| formula | system | theory | remark | segregation energy from a substitutional site in bulk Si (negative if bound) (most stable site) [eV] |
|---|---|---|---|---|
| B substituting for Si at the Σ5 (310)[001] symmetric tilt grain boundary in diamond-cubic Si | charge -1, one solute atom per 0.94 nm² | HSE06 | not checked against measurements; no finite-size charge correction | -0.20 |